Calculated properties

formula & symmetry & system & theory & ionization energy [eV] \\
\hline
SrCaMo2O8 & I-4m2 & (110) surface, ending in 2 O over CaMo, from the bulk band edges & r2SCAN & 8.4 \\